First-principles data

an As vacancy near the interface of pseudomorphic In$_{0.5}$Al$_{0.5}$As on In$_{0.5}$Ga$_{0.5}$As(001) (9.5 Å into the In0.5Ga0.5As from interface 2, at a site bonded to 2 Ga + 2 In) was studied in hybrid DFT (HSE06) (remark: one site in one model), where its net spin moment (charge state -2) equals 1 μB, its shortest distance across the vacancy, Ga-In (charge state -2) equals 2.74 Å and its largest Hirshfeld spin of one atom, on Ga (charge state -2) equals 0.16 μB.
Within hybrid DFT (HSE06), C on Si's site near the interface of SiO2 on the polar faces of 4H-SiC (0.9 Å into the amorphous SiO2 from interface 2, the C face, (000-1), of 4H-SiC against SiO2, at a site bonded to 1 C + 3 O) (remark: one site in one model) is found to have a net spin moment (charge state 0) of 0.00 μB, a length of the C atom's shortest bond, to O (charge state 0) of 1.377 Å and an intrinsic atomic orbital (IAO) charge of the C atom (charge state 0) of 0.63 e.